First-principles data

GFN1-xTB (tight binding) predicts that B substituting for C in Si4CGe3 (P1) (1 in 4) has an average DOS within approximately ±0.4 eV of the Fermi level of 0.145 states/eV per atom.